Simulation summary

gas-phase abstraction Ir(EtCp)(cod) + CH3 → Ir(cyclo[CH2CH2CHCHCH2CHCHCH])(EtCp) + CH4, cod: 1,5-cyclooctadiene
functional: ωB97M-V//ωB97X-D3(BJ)
remark: this method missed its lab check on transition metals' reaction enthalpies
enthalpy of reaction at 298 K: -54.7 kJ/mol
reaction Gibbs free energy (T = 100 °C, p = 1 bar): -55.0 kJ/mol
reaction Gibbs free energy (T = 200 °C, p = 1 bar): -55.2 kJ/mol
reaction Gibbs free energy (T = 300 °C, p = 1 bar): -55.3 kJ/mol
reaction Gibbs free energy (T = 400 °C, p = 1 bar): -55.3 kJ/mol